{"formula": "MgZnGeO4", "sg": "I212121", "xc": "DFT-PBE", "electron effective mass [electron masses]": 0.31}
{"formula": "ScYAl2O6", "sg": "P-3m1", "case": "-0.8% biaxial strain in the (11-20) plane", "xc": "DFT (LDA)", "electron effective mass [electron masses]": 0.44}
{"formula": "O₃PbSe", "case": "isolated sheet", "xc": "r2SCAN+SOC", "electron effective mass [electron masses]": 1.98}
{"formula": "Zn2GeSiN4", "sg": "Pc", "xc": "DFT-PBEsol", "electron effective mass [electron masses]": 0.26}
{"formula": "CsInI4", "sg": "Cmmm", "xc": "DFT-r2SCAN", "electron effective mass [electron masses]": 0.41}
{"formula": "Ge₂HfO₈Ti", "sg": "Pmm2", "case": "ε_[010] = +1%, uniaxial", "xc": "optB88-vdW", "electron effective mass [electron masses]": 0.39}
{"formula": "ordered Ga₁.₅Al₀.₅O₃", "sg": "Cm", "case": "-1.6% biaxial strain parallel to (001)", "xc": "DFT-PBEsol", "electron effective mass [electron masses]": 0.28}
{"formula": "Ga₄In₄SSe₇", "sg": "Pm", "case": "ε_[010] = -2.4%, uniaxial", "xc": "r2SCAN+D3(BJ)", "electron effective mass [electron masses]": 0.16}
{"formula": "CrNaSe₂", "sg": "R3̄m", "xc": "DFT (LDA)", "electron effective mass [electron masses]": 0.34}
{"formula": "OSn", "sg": "Cmce", "xc": "rev-vdW-DF2", "electron effective mass [electron masses]": 0.30}
{"formula": "Cu₂InO₄Sc", "sg": "C2/m", "case": "ε_[001] = +2%, uniaxial", "xc": "DFT-PBEsol", "electron effective mass [electron masses]": 0.51}
{"formula": "Pb2ZrTiO6", "sg": "Pmm2", "xc": "DFT-PBE", "remark": "doubtful", "electron effective mass [electron masses]": 1.15}
{"formula": "GaIn₅P₆", "sg": "Pm", "xc": "DFT (LDA)", "electron effective mass [electron masses]": 0.06}
{"formula": "GeSiO4", "sg": "C2221", "xc": "DFT-PBEsol", "electron effective mass [electron masses]": 0.54}
{"formula": "polar orthorhombic O₂Zr", "case": "-1% biaxial strain parallel to (001)", "xc": "DFT-PBEsol", "remark": "doubtful", "electron effective mass [electron masses]": 1.20}
{"formula": "AsI₃", "sg": "R3̄", "case": "under uniaxial strain of +1.6% in the [11̄00] direction, other dimensions fixed", "xc": "PBEsol+D3(BJ)", "electron effective mass [electron masses]": 0.76}
{"formula": "N₅Ta₃", "sg": "Imm2", "case": "-1.5% biaxial strain parallel to (001)", "xc": "GLLB-SC", "electron effective mass [electron masses]": 1.27}
{"formula": "HfMoO₅", "sg": "Pm", "xc": "DFT-PBE", "remark": "doubtful", "electron effective mass [electron masses]": 0.77}
{"formula": "Al₄SSeTe₂", "sg": "Pm", "case": "+1% biaxial strain parallel to (100)", "xc": "DFT-PBE", "electron effective mass [electron masses]": 0.56}
{"formula": "scheelite-type AgTcO4", "sg": "I41/a", "case": "+2% uniaxial strain along [001]", "xc": "DFT-PBE", "remark": "doubtful", "electron effective mass [electron masses]": 1.05}
{"formula": "MgO₆Sn₅", "sg": "P4mm", "case": "+1.6% biaxial strain parallel to (001)", "xc": "DFT (LDA)", "electron effective mass [electron masses]": 0.32}
{"formula": "ordered Ge₀.₂₅Si₀.₇₅O₂", "sg": "P2/m", "case": "(001) in-plane biaxial strain of +2%, no out-of-plane cell relaxation", "xc": "GLLB-SC", "electron effective mass [electron masses]": 0.46}
{"formula": "Ba₃O₇Ti₂", "sg": "Fmm2", "case": "-1% biaxial strain parallel to (001)", "xc": "r2SCAN+rVV10", "electron effective mass [electron masses]": 0.87}
{"formula": "BaHf₂O₆Sr", "sg": "P4/mmm", "case": "ε_[001] = +1%, uniaxial", "xc": "DFT-PBE", "electron effective mass [electron masses]": 0.49}